Computed values

An O atom (bonded to 1 Ga and 3 Zn at 1.97 to 2.03 Å) in amorphous InGaZnO4 generated with a cooling rate of 270 K/ps (quenched, defect-free, sample ID 3) was studied in HSE06 on r2SCAN geometries (remark: such values missed their lab check; a learned potential made the glass), where its ¹⁷O quadrupolar coupling constant C_Q equals -3.08 MHz.